Calculated properties

Task: estimate the harmonic transition-state theory on optB88-vdW//rev-vdW-DF2 result for the reaction CH3C(O)CHC(CH2)O* → CH2C(O)CHC(CH2)O* + H* on Ru(10-15) (remark: the same calculation in rev-vdW-DF2 missed its lab check on barriers).
Answer: log10 kf(200 °C) in s⁻¹ 9.8, log10 kf(300 °C) in s⁻¹ 10.2, log10 kf(400 °C) in s⁻¹ 10.6 and base-10 logarithm of the per-site reverse rate constant in s⁻¹ at 300 °C and unit coverages 5.0

Task: estimate the harmonic transition-state theory on RPBE//rev-vdW-DF2 result for *BHCl2 → *BCl2 + *H over Mo(111) (remark: further bonds break past the saddle).
Answer: log10 kf(200 °C) in s⁻¹ 6.0, log10 kf(300 °C) in s⁻¹ 7.2, log10 kf(400 °C) in s⁻¹ 8.1, base-10 logarithm of the per-site reverse rate constant in s⁻¹ at 300 °C and unit coverages 9.2 and log10 of the probability of reaction per surface impingement from the gas at 300 °C 0.0

Q: What does harmonic transition-state theory on r2SCAN+rVV10//rev-vdW-DF2 give for the reaction SiClI* → SiI* + Cl* on Si-terminated ZrSi2(021) (axes c < a < b) (remark: the same calculation in rev-vdW-DF2 missed its lab check on barriers; the saddle is mainly another motion than the bond's breaking)?
A: The log10 kf(200 °C) in s⁻¹ is 8.7, the log10 kf(300 °C) in s⁻¹ is 9.4, the log10 kf(400 °C) in s⁻¹ is 9.8 and the base-10 logarithm of the per-site reverse rate constant in s⁻¹ at 300 °C and unit coverages is 1.5.

Q: What does harmonic transition-state theory on r2SCAN+rVV10//rev-vdW-DF2 give for the reaction between surface-bound MoO(OH) and one hydrogen adatom that leaves MoO and H2O adsorbed on the Si-terminated (10-11) face of hexagonal MoSi2 (remark: the same calculation in rev-vdW-DF2 missed its lab check on barriers; the barrier may be far too high, as the path may not begin at the reactant's lowest pose; only an estimate, as no saddle converged)?
A: The common logarithm of the rate constant of the forward reaction in s⁻¹ per site, at 200 °C and unit coverages is -10.9, the common logarithm of the rate constant of the forward reaction in s⁻¹ per site, at 300 °C and unit coverages is -6.2, the common logarithm of the rate constant of the forward reaction in s⁻¹ per site, at 400 °C and unit coverages is -2.8 and the base-10 logarithm of the per-site reverse rate constant in s⁻¹ at 300 °C and unit coverages is 7.7.

Task: estimate the harmonic transition-state theory on r2SCAN+rVV10//rev-vdW-DF2 result for the elementary step cyclo[CH2CH2CH2CH2CH2CH2CH2CH]* → cyclo[CH2CH2CH2CH2CH2CH2CHCH]* + H* on the Cu(111) surface (remark: the same calculation in rev-vdW-DF2 missed its lab check on barriers).
Answer: log10 kf(200 °C) in s⁻¹ 9.1, log10 kf(300 °C) in s⁻¹ 9.8, log10 kf(400 °C) in s⁻¹ 10.4 and base-10 logarithm of the per-site reverse rate constant in s⁻¹ at 300 °C and unit coverages 5.5

Q: What does harmonic transition-state theory on r2SCAN+rVV10//rev-vdW-DF2 give for the surface reaction Ti(CH3)Br3* + H* → TiBr3* + CH4* on the Al-terminated Al3Ti(110) surface (remark: the same calculation in rev-vdW-DF2 missed its lab check on barriers)?
A: The common logarithm of the rate constant of the forward reaction in s⁻¹ per site, at 200 °C and unit coverages is 3.0, the common logarithm of the rate constant of the forward reaction in s⁻¹ per site, at 300 °C and unit coverages is 4.9 and the common logarithm of the rate constant of the forward reaction in s⁻¹ per site, at 400 °C and unit coverages is 6.2.

Q: What does harmonic transition-state theory on r2SCAN+rVV10//rev-vdW-DF2 give for the surface reaction SiH4(ad) → SiH3(ad) + H(ad) on the Si termination of C54-TiSi2(111) in the presence of 8.8 preadsorbed Br atoms per nm² (1.36 nm² surface supercell) (remark: the same calculation in rev-vdW-DF2 missed its lab check on clean surfaces' barriers; the surface itself rearranges; the layer rearranges into a lower form than its reference; the layer has a lower arrangement that the search missed; the barrier may be too high, as the path starts above the reactants' lowest state; counts from the reactant's rearranged layer; the top may be too high, as its layer is in a higher form than the reactant's; the search may have missed a lower arrangement of the layer; may include a further rebuilding of the surface; the layer is metastable)?
A: The log10 kf(200 °C) in s⁻¹ is -1.3, the log10 kf(300 °C) in s⁻¹ is 0.8 and the log10 kf(400 °C) in s⁻¹ is 2.2.

Q: What does harmonic transition-state theory on optB88-vdW//rev-vdW-DF2 give for the reaction CHC* → CH* + C* on Ni/Si-terminated NiSi(010) (axes b < a < c) (remark: the same calculation in rev-vdW-DF2 missed its lab check on barriers; the saddle has no imaginary mode on a rigid slab; the barrier may be too low, as DFT didn't follow the whole path)?
A: The log10 kf(200 °C) in s⁻¹ is 4.2, the log10 kf(300 °C) in s⁻¹ is 5.7, the log10 kf(400 °C) in s⁻¹ is 6.8 and the base-10 logarithm of the per-site reverse rate constant in s⁻¹ at 300 °C and unit coverages is 3.8.

Task: estimate the harmonic transition-state theory on RPBE//rev-vdW-DF2 result for the reaction Ni(iPr-amd)2* → Ni(CH3CH(CH2)NC(CH3)NCH(CH3)CH3)(iPr-amd)* + H* on Al/Ni-terminated NiAl(110) precovered with 7.3 CH3 per nm² (1.64 nm² cell, iPr-amd: N,N'-diisopropylacetamidinate) (remark: may be too fast, as any rise to the separated fragments isn't counted; the reactant is unbound in this method, so this means little).
Answer: log10 kf(200 °C) in s⁻¹ -12.6, log10 kf(300 °C) in s⁻¹ -8.2 and log10 kf(400 °C) in s⁻¹ -5.2

Task: estimate the harmonic transition-state theory on optB88-vdW//rev-vdW-DF2 result for *Mo(CO)6 → *Mo(CO)5 + *CO on the Si-terminated (110) facet of Mo3Si (remark: the same calculation in rev-vdW-DF2 missed its lab check on barriers).
Answer: log10 kf(200 °C) in s⁻¹ 4.1, log10 kf(300 °C) in s⁻¹ 5.4, log10 kf(400 °C) in s⁻¹ 6.4 and log10 of the probability of reaction per surface impingement from the gas at 300 °C -6.9

Task: estimate the harmonic transition-state theory on rev-vdW-DF2 result for the reaction AlClI3* → AlClI2* + I* on Al/Sc-terminated Al3Sc(111) (remark: this method missed its lab check on barriers; further bonds break past the saddle).
Answer: log10 kf(200 °C) in s⁻¹ 10.6, log10 kf(300 °C) in s⁻¹ 10.9, log10 kf(400 °C) in s⁻¹ 11.1 and base-10 logarithm of the per-site reverse rate constant in s⁻¹ at 300 °C and unit coverages 3.2

Q: What does harmonic transition-state theory on rev-vdW-DF2 give for Rh(CH2CHCHCH2)* → Rh* + CH2CHCHCH2* on the Rh(211) surface (remark: this method missed its lab check on barriers; the saddle is mainly another motion than the bond's breaking)?
A: The log10 kf(200 °C) in s⁻¹ is 9.0, the log10 kf(300 °C) in s⁻¹ is 9.6, the log10 kf(400 °C) in s⁻¹ is 10.1 and the base-10 logarithm of the per-site reverse rate constant in s⁻¹ at 300 °C and unit coverages is 8.8.

Task: estimate the harmonic transition-state theory on RPBE//rev-vdW-DF2 result for the reaction C2H2* → CHC* + H* on Si-terminated Mo5Si3(110).
Answer: log10 kf(200 °C) in s⁻¹ -3.1, log10 kf(300 °C) in s⁻¹ -0.2, log10 kf(400 °C) in s⁻¹ 1.9, base-10 logarithm of the per-site reverse rate constant in s⁻¹ at 300 °C and unit coverages 2.8 and log10 of the probability of reaction per surface impingement from the gas at 300 °C -0.3

Q: What does harmonic transition-state theory on r2SCAN+rVV10//rev-vdW-DF2 give for SiH3CH2CHCH2 dissociation into CH2CHCH2 and SiH3 on the Ni-terminated (100) surface of δ-Ni2Si (lattice axes b < a < c) (remark: the same calculation in rev-vdW-DF2 missed its lab check on barriers; the barrier may be too low, as DFT didn't follow the whole path; it probably has a faster way to split)?
A: The log10 kf(200 °C) in s⁻¹ is 1.1, the log10 kf(300 °C) in s⁻¹ is 3.2, the log10 kf(400 °C) in s⁻¹ is 4.7, the base-10 logarithm of the per-site reverse rate constant in s⁻¹ at 300 °C and unit coverages is 0.4 and the log10 of the probability of reaction per surface impingement from the gas at 300 °C is 0.0.

Q: What does harmonic transition-state theory on rev-vdW-DF2 give for *(CH3)3CNH → *(CH3)3CN + *H over W(110) (remark: this method missed its lab check on barriers)?
A: The log10 kf(200 °C) in s⁻¹ is 11.5, the log10 kf(300 °C) in s⁻¹ is 11.8, the log10 kf(400 °C) in s⁻¹ is 12.1 and the base-10 logarithm of the per-site reverse rate constant in s⁻¹ at 300 °C and unit coverages is -0.1.

Q: What does harmonic transition-state theory on RPBE//rev-vdW-DF2 give for dissociation of adsorbed Al(CH3)ClF into Al(CH3)F* and Cl* on Al-terminated Al3Ta(110)?
A: The log10 kf(200 °C) in s⁻¹ is 6.7, the log10 kf(300 °C) in s⁻¹ is 7.7, the log10 kf(400 °C) in s⁻¹ is 8.4, the base-10 logarithm of the per-site reverse rate constant in s⁻¹ at 300 °C and unit coverages is 10.9 and the log10 of the probability of reaction per surface impingement from the gas at 300 °C is 0.0.

Q: What does harmonic transition-state theory on RPBE//rev-vdW-DF2 give for dissociation of adsorbed CH3C(CH)O into CH3C(C)O* and H* on Al-terminated RuAl(100) (remark: a much lower path may exist)?
A: The log10 kf(200 °C) in s⁻¹ is -5.2, the log10 kf(300 °C) in s⁻¹ is -2.1, the log10 kf(400 °C) in s⁻¹ is 0.1 and the base-10 logarithm of the per-site reverse rate constant in s⁻¹ at 300 °C and unit coverages is 1.3.

Q: What does harmonic transition-state theory on RPBE//rev-vdW-DF2 give for the reaction Ti(N(CH3)2)2(Cp)* → Ti(N(CH3)2)2* + (Cp)* on N/Ti-terminated TiN(100) (remark: DFT didn't follow the whole path)?
A: The log10 kf(200 °C) in s⁻¹ is 2.9, the log10 kf(300 °C) in s⁻¹ is 4.9, the log10 kf(400 °C) in s⁻¹ is 6.3 and the base-10 logarithm of the per-site reverse rate constant in s⁻¹ at 300 °C and unit coverages is 8.2.

Task: estimate the harmonic transition-state theory on r2SCAN+rVV10//rev-vdW-DF2 result for Co(CO)3(NO)* → Co(CO)2(NO)* + CO* on Si-terminated CoSi2(111) with 16.1 preadsorbed Si atoms/nm² (1.12 nm² surface supercell) (remark: the same calculation in rev-vdW-DF2 missed its lab check on clean surfaces' barriers).
Answer: log10 kf(200 °C) in s⁻¹ 0.2, log10 kf(300 °C) in s⁻¹ 2.5, log10 kf(400 °C) in s⁻¹ 4.1, base-10 logarithm of the per-site reverse rate constant in s⁻¹ at 300 °C and unit coverages 7.0 and log10 of the probability of reaction per surface impingement from the gas at 300 °C -6.7

Task: estimate the harmonic transition-state theory on rev-vdW-DF2 result for Al(C2H5)I(ads) → AlI(ads) + C2H5(ads) on γ-TiAl(110) with Al termination (remark: this method missed its lab check on barriers).
Answer: log10 kf(200 °C) in s⁻¹ 8.3, log10 kf(300 °C) in s⁻¹ 9.0, log10 kf(400 °C) in s⁻¹ 9.4 and base-10 logarithm of the per-site reverse rate constant in s⁻¹ at 300 °C and unit coverages 11.7

Q: What does harmonic transition-state theory on r2SCAN+rVV10//rev-vdW-DF2 give for the bond-breaking step that turns adsorbed CH2CH into adsorbed C2H2 plus hydrogen adatom on Co/Si-terminated CoSi(100) (remark: the same calculation in rev-vdW-DF2 missed its lab check on barriers; the slab's lower magnetic state isn't used)?
A: The log10 kf(200 °C) in s⁻¹ is -0.4, the log10 kf(300 °C) in s⁻¹ is 2.0, the log10 kf(400 °C) in s⁻¹ is 3.6 and the base-10 logarithm of the per-site reverse rate constant in s⁻¹ at 300 °C and unit coverages is 8.3.

Task: estimate the harmonic transition-state theory on optB88-vdW//rev-vdW-DF2 result for the reaction Ir(acac)(CO)* → Ir(CO)* + acac* on Si-terminated IrSi(011) (axes b < a < c) (acac: acetylacetonate) (remark: the same calculation in rev-vdW-DF2 missed its lab check on barriers; the barrier may be far too high, as the path may not begin at the reactant's lowest pose).
Answer: log10 kf(200 °C) in s⁻¹ -0.2, log10 kf(300 °C) in s⁻¹ 2.4, log10 kf(400 °C) in s⁻¹ 4.2 and base-10 logarithm of the per-site reverse rate constant in s⁻¹ at 300 °C and unit coverages 4.0

Task: estimate the harmonic transition-state theory on r2SCAN+rVV10//rev-vdW-DF2 result for dissociation of adsorbed NbBr4 into NbBr3* and Br* on Si-terminated NbSi2(10-12) (remark: the same calculation in rev-vdW-DF2 missed its lab check on barriers).
Answer: log10 kf(200 °C) in s⁻¹ 11.3, log10 kf(300 °C) in s⁻¹ 11.5 and log10 kf(400 °C) in s⁻¹ 11.7

Task: estimate the harmonic transition-state theory on optB88-vdW//rev-vdW-DF2 result for the reaction Ta(NH)Br3* + H* → Ta(NH)Br2* + HBr* on N-terminated ε-TaN(10-11) (remark: the same calculation in rev-vdW-DF2 missed its lab check on barriers; the path may rise further; only an estimate, as no saddle converged).
Answer: common logarithm of the rate constant of the forward reaction in s⁻¹ per site, at 200 °C and unit coverages -31.3, common logarithm of the rate constant of the forward reaction in s⁻¹ per site, at 300 °C and unit coverages -23.1, common logarithm of the rate constant of the forward reaction in s⁻¹ per site, at 400 °C and unit coverages -17.2 and base-10 logarithm of the per-site reverse rate constant in s⁻¹ at 300 °C and unit coverages -10.1